Calculated properties

r²SCAN+U run on CrMoF6 (space group R-3) finished: vibrational free energy at 50 K = 58 meV atom⁻¹, vibrational free energy at 100 K = 56 meV atom⁻¹, vibrational free energy at 200 K = 46 meV atom⁻¹, vibrational free energy at 298 K = 28 meV atom⁻¹, vibrational free energy at 600 K = -65 meV atom⁻¹, vibrational free energy at 1000 K = -246 meV atom⁻¹
r²SCAN run on GdAlO3 (space group R-3c) finished: vibrational free energy at 50 K = 72 meV atom⁻¹, vibrational free energy at 100 K = 70 meV atom⁻¹, vibrational free energy at 200 K = 62 meV atom⁻¹, vibrational free energy at 298 K = 47 meV atom⁻¹, vibrational free energy at 600 K = -34 meV atom⁻¹, vibrational free energy at 1000 K = -197 meV atom⁻¹
r²SCAN run on Ag2MnCr2S6 (space group C2/m) finished: vibrational free energy at 50 K = 41 meV atom⁻¹, vibrational free energy at 100 K = 38 meV atom⁻¹, vibrational free energy at 200 K = 21 meV atom⁻¹, vibrational free energy at 298 K = -5 meV atom⁻¹, vibrational free energy at 600 K = -125 meV atom⁻¹, vibrational free energy at 1000 K = -342 meV atom⁻¹
r²SCAN+rVV10 run on skippenite (Bi2TeSe2) (space group R-3m) finished: vibrational free energy at 50 K = 16 meV atom⁻¹, vibrational free energy at 100 K = 7 meV atom⁻¹, vibrational free energy at 200 K = -25 meV atom⁻¹, vibrational free energy at 298 K = -69 meV atom⁻¹, vibrational free energy at 600 K = -249 meV atom⁻¹, vibrational free energy at 1000 K = -547 meV atom⁻¹